First-principles data

Task: estimate the DFT-r2SCAN result for Cu3AsSe4 (I-42m).
Answer: theoretical band gap 0.00 eV
Experimentally, it has a band gap of 0.88 eV (298 K).